First-principles data

Crystal	Symmetry	Theory	Result
CsKMgPb	P21/m, monoclinic	PET-OMAD-S (machine-learned potential)	arithmetic mean of the Voigt and Reuss shear moduli 5.68 GPa; E_VRH 14.37 GPa; isotropic Poisson ratio (VRH) 0.264; longitudinal wave speed cL in a polycrystal 2.130 km s⁻¹; speed of sound (shear waves, polycrystal) 1.206 km s⁻¹; Debye temperature from elastic constants 114.1 K
RuPtAl2	P4/mmm, tetragonal	PET-OMat-S (machine-learned potential)	arithmetic mean of the Voigt and Reuss shear moduli 105.2 GPa; E_VRH 267.1 GPa; second-order elastic constant C11 326.8 GPa; second-order elastic constant C12 122.9 GPa; second-order elastic constant C13 134.6 GPa; second-order elastic constant C33 302.8 GPa